| crystal | space group | method | result |
|---|---|---|---|
| CaAuIn6 | P4/mmm | r2SCAN | R at λ = 450 nm 71 %; R at λ = 550 nm 68 %; R at λ = 633 nm 68 %; R at λ = 650 nm 68 % |
| Ba3Ag4As4 | Immm | r²SCAN+rVV10 | average net Bader charge per Ba atom 1.28 e; average net Bader charge per Ag atom -0.04 e; average net Bader charge per As atom -0.92 e |
| V2MoS6 | C2/m | r²SCAN+rVV10 | PDOS(E_F) of vanadium 3d orbitals per eV per atom of V 0.52; PDOS(E_F) of molybdenum 4d orbitals per eV per atom of Mo 0.53; PDOS(E_F) of sulfur 3p orbitals per eV per atom of S 0.13 |
| Ba3Al2ZrO8 | P-3m1 | HSE06 | calculated VBM–CBM gap 5.20 eV |